DFT-r2SCAN gives Sc$_{6}$RhIn$_{3}$ [P2$_{1}$/m] a number of electrons in occupied 5p states per In atom of 2.6 and a barycentre of the filled part of the In 5p band referenced to the Fermi energy of -2.36 eV. DFT-HSE06 predicts that CrSb$_{2}$F$_{12}$ [P-1] has a calculated minimum direct band gap of 2.67 eV and a calculated band gap including spin-orbit coupling of 2.67 eV. DFT-r2SCAN predicts that ScO [P6$_{3}$/m] has a mean Sc Bader volume of 13.4 Å^3 and a mean O Bader volume of 17.4 Å^3. r2SCAN+rVV10 shifted to the HSE06 gap predicts that KBiCuBr$_{6}$ [C2] has a real part of the refractive index at 589 nm with the electric field 35° off the a axis of 1.86, a n at 589 nm along the indicatrix axis 40° from the crystallographic c axis of 2.22 and a refractive index at 589 nm for light polarized along b of 2.37.